transition-state theory on HSE06-D3(BJ)//r2SCAN+rVV10 run on amorphous HfO2 with 6.7 OH per nm², reaction O-H* + HfCpCl3 → O-HfCl3* + CpH (HfCpCl3 = trichloro(cyclopentadienyl)hafnium) at a full inhibitor layer of aniline (bound by aniline + OH* → C6H6N* + H2O; 4.2 per nm²), less one molecule per cell,, 1.19 nm² cell, gas at 10 Pa (remark: not checked against measurements; one patch of a glass that a learned potential made; with estimated vibrations) finished: log10(r_net / s⁻¹) per site at 150 °C, competing reactions neglected = -8.4, log10(r_net / s⁻¹) per site at 250 °C, competing reactions neglected = -7.2, log10(r_net / s⁻¹) per site at 350 °C, competing reactions neglected = -6.3
transition-state theory on rev-vdW-DF2//r2SCAN+rVV10 run on TiN(111) capped by 1 ML O in the next-layer N positions, with one in three O bearing H, reaction O-H* + Hf(MeCp)2Me(OMe) → O-Hf(MeCp)2Me* + MeOH (Hf(MeCp)2Me(OMe) = methoxo(methyl)bis(methylcyclopentadienyl)hafnium), 1.62 nm² surface unit cell, gas-phase pressure of 10 Pa (remark: this method missed its lab check on sticking probabilities; the saddle may be that of another motion; with estimated vibrations) finished: log10(r_net / s⁻¹) per site at 150 °C, competing reactions neglected = -14.0, log10(r_net / s⁻¹) per site at 250 °C, competing reactions neglected = -12.1, log10(r_net / s⁻¹) per site at 350 °C, competing reactions neglected = -10.7, log10(r_net / s⁻¹) per site at 450 °C, competing reactions neglected = -9.7